Calculated properties

Formula & Symmetry & System & Functional & Remark & Result \\
\hline
Ga4InP4Sb & Imm2 & neutral missing Ga atom (next to 3 P and 1 Sb), 30-atom cell, from the pure elements & PET-OMat-S (machine-learned potential) & - & formation energy 1.17 eV \\
LuYSb2O8 & C2 & - & r²SCAN & - & formation energy -2.58 eV per atom \\
LaYCN2O2 & P3m1 & neutral La vacancy, 28-atom cell, from the pure elements & DFT-LDA & doubtful: it includes the strain energy of another functional's geometry & formation energy 12.91 eV \\
LaRuSbO6 & P312 & (11-20) surface, 7.9 Å film & N12 & - & largest spin moment on one atom 1.335 μB \\